Relaxed structures from a DFT study of Ga on In's site at the P core of the 90° Shockley partial in InP (F-43m)

They can include metastable forms and reference structures, such as a clean host or a free molecule. Learned potentials proposed many of the starting structures, and made any amorphous part.

The defect in the dipole's cell (GaIn287P288, charge -1, net moment 1 μB), relaxed in r2SCAN:
576
Lattice="20.4103 -20.5032 0.021 22.9027 20.5032 -0.0398 0 0 16.707" pbc="T T T"
P 21.216 -17.526 0.017
In 23.612 -16.664 0.016
P 16.279 -14.099 0.02
In 18.697 -13.243 0.016
P 11.418 -10.678 0.029
P 18.677 -10.68 0.008
In 8.952 -6.372 0.021
P 37.662 -3.901 0.017
P 8.853 -3.816 0.02
In 3.961 -2.984 0.014
In 1.111 0.422 0.013
In 8.187 0.401 0.038
P 36.873 2.928 0.007
In 39.281 3.84 -0.01
In 17.377 3.902 -0.01
P 31.885 6.347 0.037
P 17.441 6.446 -0.001
P 24.601 6.417 -0.01
In 34.311 7.236 0.006
In 19.831 7.287 -0.01
In 27.025 7.255 -0.003
P 19.838 9.837 -0.001
P 27.055 9.817 -0.005
In 15.04 10.633 0.024
In 22.235 10.694 -0.011
In 29.475 10.677 0.01
P 22.18 13.25 -0.013
P 29.441 13.24 -0.01
In 17.373 14.057 0
In 24.585 14.101 -0.017
P 24.453 16.656 -0.03
In 19.614 17.503 -0.017
P 3.537 -0.445 0.074
In 31.877 3.761 0.098
P 14.998 13.177 0.078
In 33.065 -3.059 0.195
In 14.544 0.595 0.194
P 33.808 -0.659 0.759
In 12.056 0.594 1.464
P 12.756 -3.722 1.931
P 35.961 -0.534 1.895
In 12.674 -6.302 2.033
In 29.609 -3.046 2.023
P 30.001 -0.506 1.994
P 22.946 -0.429 2.049
In 25.388 0.44 1.98
P 11.426 3.037 2.013
In 6.755 3.894 2.034
In 13.787 3.943 2.044
In 9.066 7.282 2.026
P 17.62 -17.516 2.108
In 20.027 -16.657 2.108
P 19.912 -14.1 2.1
P 27.083 -14.062 2.065
In 15.028 -13.276 2.11
In 22.317 -13.247 2.095
P 15.038 -10.692 2.099
P 22.284 -10.689 2.089
P 29.448 -10.68 2.069
In 31.854 -9.877 2.07
In 10.217 -9.77 2.121
In 17.464 -9.827 2.098
In 24.682 -9.826 2.086
P 17.521 -7.259 2.099
P 24.715 -7.272 2.081
P 31.833 -7.337 2.058
P 10.232 -7.182 2.107
In 19.949 -6.405 2.088
In 27.115 -6.429 2.076
P 27.215 -3.874 2.062
P 5.222 -3.821 2.114
P 20.116 -3.845 2.087
In 22.547 -2.972 2.059
In 36.477 -3.029 2.103
In 7.646 -2.919 2.147
In 15.283 -2.93 2.057
P 15.905 -0.442 2.114
In 4.787 0.426 2.139
In 18.277 0.425 2.102
In 40.851 0.434 2.064
P 4.392 2.974 2.078
P 18.507 2.983 2.078
P 25.713 2.986 2.053
In 35.56 3.691 2.106
In 28.177 3.798 2.053
In 20.9 3.855 2.077
P 35.51 6.301 2.082
P 21.004 6.413 2.08
P 28.249 6.372 2.074
P 13.84 6.477 2.077
In 30.682 7.226 2.13
In 16.245 7.267 2.088
In 23.406 7.279 2.08
P 16.242 9.812 2.108
P 23.436 9.838 2.081
P 30.708 9.811 2.098
In 18.63 10.673 2.088
In 25.848 10.692 2.082
P 18.576 13.223 2.089
P 25.811 13.254 2.076
In 20.964 14.089 2.077
In 28.227 14.122 2.082
P 20.83 16.641 2.064
In 23.217 17.507 2.058
P 22.852 20.054 2.056
In 34.214 -6.498 2.2
P 33.04 2.86 2.233
P 34.127 -3.966 2.319
P 7.241 -0.38 2.257
In 32.339 0.375 2.553
P 12.32 -0.421 3.855
In 28.818 0.417 4.034
In 37.206 0.411 3.994
P 30.634 -4.062 4.116
In 11.646 -2.887 4.09
P 26.431 -0.444 4.126
P 39.678 -0.439 4.14
P 14.923 2.974 4.118
P 7.876 3.103 4.144
In 10.266 3.939 4.112
In 24.509 3.853 4.145
P 10.257 6.481 4.116
In 19.638 17.525 4.15
P 21.227 -17.524 4.195
In 23.626 -16.666 4.191
P 16.283 -14.103 4.192
P 23.507 -14.111 4.183
In 25.901 -13.255 4.172
In 18.7 -13.248 4.187
P 11.422 -10.686 4.201
P 18.679 -10.687 4.182
P 25.854 -10.703 4.171
In 28.251 -9.873 4.162
In 13.835 -9.772 4.177
In 21.091 -9.833 4.177
P 21.14 -7.274 4.173
P 28.248 -7.333 4.164
P 13.863 -7.186 4.155
In 30.659 -6.582 4.163
In 16.314 -6.367 4.182
In 23.544 -6.405 4.167
In 9.031 -6.242 4.199
P 37.686 -3.882 4.182
P 16.439 -3.803 4.187
P 23.687 -3.85 4.16
P 9.067 -3.635 4.204
In 3.935 -2.995 4.193
In 18.909 -2.968 4.169
In 26.092 -2.99 4.151
P 3.544 -0.451 4.183
P 19.36 -0.435 4.228
In 1.138 0.427 4.166
In 14.716 0.4 4.191
In 21.789 0.434 4.166
P 29.36 2.936 4.175
P 22.089 2.986 4.157
P 36.869 2.964 4.183
In 17.311 3.832 4.158
In 39.29 3.838 4.154
P 31.884 6.334 4.24
P 17.407 6.391 4.174
P 24.618 6.416 4.159
In 34.313 7.227 4.17
In 12.651 7.3 4.16
In 19.802 7.254 4.167
In 27.041 7.268 4.158
P 12.635 9.841 4.159
P 19.824 9.81 4.172
P 27.082 9.84 4.163
In 15.044 10.633 4.197
In 22.22 10.678 4.169
In 29.504 10.725 4.176
P 15.016 13.171 4.24
P 22.17 13.234 4.166
P 29.51 13.308 4.163
In 17.383 14.072 4.178
In 24.573 14.089 4.162
P 24.434 16.643 4.152
In 31.864 3.746 4.316
In 32.93 -3.121 4.425
In 8.361 0.585 4.386
P 32.263 -0.632 5.071
In 10.847 0.587 5.653
P 30.191 -0.639 5.924
P 36.171 -0.482 6.144
P 27.199 -3.899 6.248
In 29.596 -3.13 6.212
In 40.886 0.435 6.208
In 25.345 0.458 6.236
P 11.433 3.037 6.175
P 18.485 2.976 6.249
P 25.691 3.001 6.246
In 20.892 3.84 6.242
In 28.135 3.848 6.235
In 13.82 3.864 6.219
P 13.831 6.423 6.232
In 9.067 7.276 6.217
In 23.405 7.265 6.246
P 25.802 13.235 6.248
In 28.216 14.1 6.245
P 20.832 16.645 6.243
In 23.222 17.515 6.244
P 22.903 20.068 6.236
P 17.611 -17.517 6.288
In 20.023 -16.661 6.284
P 19.907 -14.103 6.279
P 27.083 -14.069 6.274
In 22.314 -13.253 6.273
In 15.072 -13.227 6.278
P 15.053 -10.658 6.263
P 22.279 -10.693 6.268
P 29.45 -10.681 6.254
In 31.852 -9.867 6.277
In 10.219 -9.772 6.286
In 17.479 -9.817 6.268
In 24.677 -9.831 6.256
P 17.53 -7.257 6.258
P 24.708 -7.278 6.257
P 31.842 -7.328 6.28
P 10.233 -7.184 6.284
In 27.111 -6.451 6.254
In 34.234 -6.511 6.348
In 19.953 -6.407 6.26
In 12.673 -6.303 6.267
P 5.201 -3.85 6.271
P 20.106 -3.851 6.251
P 12.746 -3.718 6.271
In 22.528 -2.979 6.25
In 36.507 -3.029 6.267
In 7.613 -2.926 6.27
In 15.255 -2.915 6.299
P 6.994 -0.437 6.319
P 22.942 -0.44 6.255
In 4.625 0.419 6.308
In 18.119 0.43 6.302
P 4.382 2.978 6.266
In 35.652 3.841 6.287
In 6.756 3.884 6.261
P 21 6.401 6.252
P 28.236 6.409 6.259
P 35.557 6.405 6.267
In 16.227 7.253 6.261
In 30.671 7.254 6.302
P 16.235 9.803 6.283
P 23.433 9.825 6.254
P 30.703 9.831 6.271
In 18.627 10.659 6.259
In 25.847 10.674 6.253
P 18.582 13.21 6.258
In 20.967 14.091 6.255
P 34.183 -3.969 6.445
P 15.659 -0.377 6.414
P 33.229 2.929 6.419
In 33.87 0.446 6.771
P 10.576 -0.439 8.029
P 26.632 -0.435 8.243
In 29.123 0.424 8.157
In 37.362 0.395 8.199
In 25.896 -13.204 8.347
P 25.873 -10.655 8.347
In 28.277 -9.821 8.339
P 28.303 -7.268 8.344
P 13.896 -7.232 8.332
In 23.547 -6.401 8.347
P 16.49 -3.844 8.347
P 23.698 -3.84 8.341
In 26.106 -2.963 8.327
In 11.272 -2.907 8.262
P 19.36 -0.453 8.341
P 39.755 -0.453 8.312
In 21.761 0.441 8.323
P 7.934 2.979 8.327
P 22.072 2.989 8.337
P 29.395 2.965 8.3
P 15.002 3.108 8.329
In 39.293 3.848 8.343
In 10.293 3.893 8.275
In 17.377 3.903 8.341
In 24.491 3.863 8.332
P 10.254 6.441 8.299
P 17.44 6.446 8.348
P 24.6 6.418 8.343
In 12.653 7.258 8.321
In 19.831 7.287 8.342
P 12.641 9.801 8.334
P 19.837 9.838 8.35
P 27.055 9.817 8.35
In 22.235 10.691 8.344
P 22.181 13.247 8.344
P 29.441 13.242 8.343
In 17.385 14.036 8.346
In 24.587 14.098 8.339
P 24.456 16.653 8.331
In 19.627 17.493 8.335
P 21.224 -17.524 8.376
In 23.618 -16.661 8.372
P 16.28 -14.093 8.373
P 23.513 -14.1 8.362
In 18.7 -13.241 8.368
P 11.417 -10.67 8.383
P 18.675 -10.679 8.362
In 13.843 -9.803 8.359
In 21.09 -9.826 8.356
P 21.138 -7.265 8.354
In 8.952 -6.371 8.374
In 16.336 -6.398 8.352
In 30.703 -6.429 8.361
P 30.775 -3.865 8.361
P 37.676 -3.922 8.357
P 8.853 -3.815 8.373
In 3.965 -2.986 8.372
In 18.937 -2.988 8.351
P 3.555 -0.446 8.441
In 1.137 0.426 8.393
In 8.187 0.402 8.392
P 36.881 2.933 8.364
P 31.885 6.349 8.39
In 34.307 7.247 8.356
In 27.025 7.254 8.353
In 15.037 10.634 8.374
In 29.474 10.678 8.361
P 14.998 13.181 8.424
In 14.544 0.594 8.546
In 31.877 3.764 8.453
In 33.183 -3.083 8.608
P 33.929 -0.616 9.228
In 12.056 0.594 9.816
P 35.985 -0.624 10.118
P 12.755 -3.722 10.284
P 30.02 -0.511 10.328
In 25.381 0.443 10.327
P 27.084 -14.061 10.421
In 22.318 -13.245 10.448
P 22.285 -10.687 10.442
P 29.447 -10.681 10.425
In 31.852 -9.885 10.439
In 24.684 -9.824 10.438
P 24.719 -7.27 10.433
P 31.832 -7.345 10.446
In 19.948 -6.406 10.445
In 27.119 -6.427 10.427
In 12.673 -6.301 10.388
P 27.224 -3.871 10.415
In 22.544 -2.971 10.435
In 15.282 -2.929 10.412
P 22.942 -0.428 10.403
In 40.844 0.442 10.427
P 4.395 2.974 10.435
P 11.426 3.037 10.365
P 18.506 2.984 10.43
P 25.709 2.988 10.407
In 35.54 3.707 10.444
In 28.173 3.798 10.425
In 6.757 3.894 10.389
In 13.787 3.942 10.395
In 20.899 3.857 10.43
P 35.505 6.31 10.432
P 21.003 6.414 10.433
P 28.247 6.372 10.435
P 13.84 6.476 10.427
In 9.066 7.28 10.38
In 16.245 7.265 10.438
In 23.405 7.278 10.434
P 23.435 9.837 10.436
P 30.706 9.815 10.45
In 18.632 10.668 10.442
In 25.848 10.691 10.437
P 18.578 13.22 10.446
P 25.812 13.253 10.432
In 20.965 14.087 10.434
In 28.229 14.121 10.437
P 20.829 16.641 10.425
In 23.218 17.507 10.416
P 22.843 20.054 10.421
P 17.625 -17.51 10.463
In 20.035 -16.652 10.463
P 19.912 -14.097 10.455
In 15.027 -13.273 10.462
P 15.036 -10.69 10.454
In 10.215 -9.767 10.476
In 17.464 -9.827 10.453
P 17.521 -7.259 10.455
P 10.232 -7.18 10.462
P 5.225 -3.823 10.471
P 20.113 -3.845 10.45
In 29.622 -3.052 10.463
In 36.493 -3.136 10.464
In 7.648 -2.92 10.502
P 15.905 -0.441 10.467
In 4.796 0.428 10.504
In 18.276 0.427 10.456
In 30.678 7.232 10.48
P 16.243 9.809 10.456
In 34.22 -6.54 10.562
P 7.248 -0.38 10.615
P 33.027 2.864 10.594
P 34.138 -4.006 10.741
In 32.325 0.386 10.968
P 12.32 -0.421 12.208
In 11.646 -2.887 12.444
P 39.554 -0.44 12.44
In 28.821 0.384 12.388
In 37.064 0.413 12.398
P 21.229 -17.523 12.55
In 23.628 -16.664 12.546
P 16.275 -14.109 12.545
P 23.506 -14.109 12.537
In 18.695 -13.251 12.541
In 25.9 -13.254 12.527
P 18.678 -10.689 12.535
P 25.852 -10.701 12.525
In 28.249 -9.876 12.519
In 13.834 -9.773 12.533
In 21.092 -9.833 12.531
P 21.146 -7.273 12.527
P 28.243 -7.336 12.517
P 13.862 -7.187 12.509
In 30.647 -6.576 12.545
In 16.313 -6.367 12.538
In 23.552 -6.402 12.522
P 16.436 -3.803 12.542
P 23.717 -3.847 12.523
In 3.935 -2.995 12.548
In 18.904 -2.966 12.528
In 26.131 -2.99 12.522
P 3.537 -0.451 12.54
P 26.425 -0.441 12.468
In 1.13 0.427 12.527
In 14.716 0.4 12.544
In 21.788 0.437 12.522
P 29.361 2.909 12.538
P 14.923 2.973 12.469
P 22.086 2.989 12.512
P 36.846 2.963 12.516
P 7.877 3.101 12.499
In 17.311 3.833 12.511
In 39.284 3.831 12.502
In 10.267 3.935 12.466
In 24.506 3.853 12.501
P 17.407 6.392 12.527
P 24.617 6.416 12.514
P 10.257 6.476 12.469
In 34.31 7.227 12.527
In 12.653 7.288 12.515
In 19.801 7.255 12.522
In 27.04 7.269 12.517
P 12.639 9.826 12.517
P 19.823 9.811 12.529
P 27.082 9.84 12.519
In 22.22 10.678 12.524
In 29.504 10.724 12.531
P 22.169 13.235 12.523
P 29.511 13.307 12.518
In 17.385 14.054 12.542
In 24.573 14.09 12.517
P 24.434 16.645 12.509
In 19.621 17.524 12.502
P 11.421 -10.686 12.554
In 9.032 -6.242 12.554
P 30.574 -4.046 12.608
P 37.681 -3.896 12.569
P 9.068 -3.636 12.559
P 19.359 -0.434 12.583
P 31.876 6.345 12.59
In 15.049 10.613 12.554
P 15.022 13.148 12.602
In 8.366 0.584 12.743
In 31.85 3.764 12.673
In 32.901 -3.15 12.828
P 32.19 -0.676 13.424
In 10.85 0.586 14.009
P 30.116 -0.792 14.277
Ga 29.604 -3.152 14.546
P 36.074 -0.485 14.536
In 40.798 0.427 14.539
P 11.434 3.036 14.53
P 17.599 -17.519 14.633
In 20.016 -16.664 14.634
P 19.904 -14.104 14.632
P 27.081 -14.072 14.628
In 15.068 -13.232 14.634
In 22.312 -13.248 14.626
P 15.053 -10.662 14.616
P 22.287 -10.686 14.621
P 29.447 -10.689 14.608
In 31.851 -9.885 14.632
In 10.219 -9.775 14.642
In 17.478 -9.819 14.622
In 24.687 -9.814 14.61
P 31.84 -7.35 14.638
P 17.532 -7.258 14.611
P 24.734 -7.254 14.609
P 10.233 -7.186 14.638
In 19.956 -6.406 14.613
In 27.14 -6.409 14.606
In 12.673 -6.304 14.621
P 5.202 -3.851 14.625
P 20.112 -3.85 14.604
P 27.345 -3.845 14.594
P 12.745 -3.719 14.626
In 22.537 -2.979 14.603
In 36.477 -3.025 14.642
In 7.613 -2.927 14.624
P 22.945 -0.439 14.607
In 25.35 0.457 14.59
P 4.382 2.977 14.62
P 18.484 2.978 14.604
P 25.69 3 14.6
In 20.89 3.841 14.597
In 28.137 3.836 14.593
In 35.632 3.824 14.647
In 6.756 3.882 14.614
In 13.823 3.859 14.573
P 13.835 6.416 14.587
P 20.999 6.402 14.607
P 28.237 6.4 14.613
P 35.554 6.392 14.617
In 16.229 7.249 14.618
In 9.065 7.27 14.571
In 23.404 7.264 14.601
P 16.239 9.796 14.643
P 23.433 9.824 14.608
P 30.703 9.831 14.626
In 18.628 10.66 14.618
In 25.846 10.675 14.607
P 18.58 13.212 14.625
P 25.802 13.235 14.602
In 20.962 14.098 14.608
In 28.217 14.099 14.599
P 20.821 16.655 14.595
In 23.211 17.52 14.593
P 22.839 20.07 14.567
In 34.231 -6.535 14.706
In 15.251 -2.913 14.653
P 6.994 -0.438 14.673
In 4.626 0.419 14.66
In 18.119 0.432 14.657
In 30.668 7.255 14.66
P 34.173 -4.004 14.814
P 15.659 -0.376 14.769
P 33.207 2.935 14.756
In 33.723 0.433 15.145
P 10.576 -0.44 16.384
In 29.132 0.383 16.498
P 30.667 -3.861 16.564
In 11.272 -2.908 16.617
P 26.632 -0.434 16.6
In 37.291 0.368 16.628
P 29.402 2.935 16.645
In 10.294 3.891 16.629
P 23.508 -14.104 16.714
In 25.891 -13.208 16.699
P 25.866 -10.66 16.7
In 13.843 -9.806 16.712
In 21.092 -9.825 16.709
In 28.269 -9.831 16.691
P 21.144 -7.263 16.705
P 28.285 -7.282 16.697
P 13.896 -7.234 16.685
In 16.336 -6.398 16.704
In 23.554 -6.398 16.697
In 30.671 -6.423 16.689
P 16.489 -3.844 16.698
P 23.729 -3.839 16.679
In 18.935 -2.988 16.7
In 26.147 -2.967 16.657
P 19.362 -0.453 16.693
P 39.714 -0.449 16.665
In 21.764 0.441 16.676
P 7.934 2.977 16.68
P 22.072 2.99 16.69
P 15.002 3.107 16.686
In 24.491 3.861 16.687
P 10.255 6.438 16.652
In 12.655 7.25 16.675
P 12.646 9.791 16.685
